DFT results

NaLiZrF6 (P312)
functional: RPA@r2SCAN
enthalpy of mixing ΔH_mix from the P-31m end members Na2ZrF6 and Li2ZrF6: 15.84 meV per atom